compound; symmetry; functional; result
SrIrO4; Cmc21; r2SCAN meta-GGA; "E_above_hull 64 meV atom⁻¹; cohesive energy of the solid 4.95 eV atom⁻¹; ρ 7.19 g/cm3; formation enthalpy with spin-orbit coupling -1.587 eV atom⁻¹"
BaMn8O16; P2/c; r²SCAN+U shifted to the HSE06 gap; "refractive index at 589 nm in a direction 26° from the a axis 2.62; n (E ∥ b, λ = 589 nm) 2.85; principal refractive index at 589 nm (axis inclined 17° to c) 3.28"